Compound & Symmetry & System & Method & Remark & Result & measured \\
\hline
CuNiO2 & No. 98 & - & DFT (r2SCAN) & - & density 6.290 g cm⁻³; average nearest-neighbor distance 1.885 angstrom; unit-cell parameter a 4.022 angstrom; lattice constant c 10.07 angstrom; average distance from Cu to its 4 nearest neighbors 1.929 angstrom; average distance from Ni to its 4 nearest neighbors 1.870 angstrom & - \\
CsRbTe3 & No. 9 & As_Te center (5-fold site), 1/18 substitution & DFT-PBEsol & - & unit-cell parameter a 8.401 angstrom; lattice parameter b 11.73 angstrom; lattice constant c 8.273 angstrom; doped-site bond distance d_avg, averaged over the 2 nearest neighbours 2.596 angstrom; relative change in volume per atom -0.044 % & - \\
YBr3 & - & neutral Br vacancy in a sheet, 32-atom cell & DFT-PBEsol & - & total spin magnetic moment of the cell 1 Bohr magnetons & - \\
B5N4P & No. 82 & S_N center, 1/16 substitution & DFT-PBEsol & - & ΔE_sub 4.6 eV & - \\
Ag4Sn & I4/m & - & hybrid DFT (HSE06) & - & bulk modulus B 82 GPa & - \\
TaNi2Au & Fmmm & - & DFT (r2SCAN) & - & unit-cell parameter a 5.573 angstrom; lattice parameter b 5.584 angstrom; lattice constant c 7.054 angstrom; density 14.99 g cm⁻³; average nearest-neighbor distance 2.646 angstrom; average distance from Ni to its 12 nearest neighbors 2.694 angstrom & - \\
AlNbRh2 & No. 123 & - & hybrid DFT (HSE06) & - & mean density of states in a window of roughly ±0.2 eV centred on EF 0.438 states/eV per atom; mean magnitude of the group velocity on the Fermi surface 6.954 10⁵ m/s & - \\
Sr2Ca & I4/mmm & - & HSE12 & - & calculated VBM–CBM gap 0.0 eV & - \\
AuPdScZn & No. 216 & (110) slab, 6.8 Å thick & HISS+SOC & - & WF 4.1 eV & - \\
Mg3ZrCu4 & R-3m & - & DFT-PBEsol & - & calculated VBM–CBM gap 0.0 eV & - \\
Co4Ru3Ni & P-4m2 & - & PBEsol+DMFT & - & largest long-lived d-shell local moment in the paramagnetic state 0.571 Bohr magnetons; instantaneous d-shell moment (maximum over sites) 1.577 Bohr magnetons; quasiparticle mass enhancement 1/Z 1.698 & - \\
CaNaP & No. 216 & (110) slab, 9.5 Å thick & DFT (r2SCAN) & - & calculated VBM–CBM gap 1.7 eV & - \\
WCo2Ni & I4/mmm & - & EAM (force field) & doubtful: it relaxed to a cell whose proportions differ from the given one's by over 8% & average volume per atom 12 Å3/atom & - \\
Co7Ni2 & No. 162 & (10-11) slab, 9.4 Å thick & EAM (force field) & - & surface energy 3.2 J m-2 & - \\
AsHfP & No. 129 & Zr_Hf center, 1/8 substitution & SCAN+rVV10 & - & mean density of states in a window of roughly ±0.4 eV centred on EF 0.299 states/eV per atom & - \\
HgK2Te2 & No. 12 & (010) slab, 7.0 Å thick & SG4 & doubtful: it includes the strain energy of another functional's geometry & surface energy 0.1 J m-2 & - \\
pentacopper silicide (Cu5Si) & No. 189 & (10-10) slab, 7.6 Å thick & DFT (r2SCAN) & - & surface energy 1.6 J m-2 & - \\
GaIn2P3 & No. 25 & Ge_P center (site 4 of 4), 1/12 substitution & vdW-DF-C09 & doubtful & total spin magnetic moment of the cell 0.000 Bohr magnetons; largest atomic spin magnetic moment 0.000 Bohr magnetons & - \\
CdPb3Sn3Te7 & No. 1 & Te_Sn^{0} center (site 3 of 3), 28-atom cell, chemical potentials of the pure elements & WC & doubtful: it includes the strain energy of another functional's geometry & ΔEf 1.3 eV & - \\
Y2ScAu & Imm2 & (100) surface, 7.1 Å film & PBEsol+SOC & - & calculated VBM–CBM gap 0.0 eV & - \\
LiNaO2 & No. 194 & (11-20) slab, 8.2 Å thick & HISS & - & E_vac − E_VBM 5.4 eV & - \\
PdSnU & No. 194 & (10-10) slab, 17.0 Å thick & DFT (r2SCAN) & - & WF 4.7 eV & - \\
SrCa2Ga2 & I4/mmm & (100) surface, 12.1 Å film & HSEsol & - & mean density of states in a window of roughly ±0.2 eV centred on EF 0.628 states/eV per atom & - \\
η-AuSn4 & No. 68 & - & DFT-PBEsol & - & formation energy from the elements -0.1 eV per atom & AuSn4 (η, PtSn4 type, Aea2): formation enthalpy = -39.5 kJ/mol \\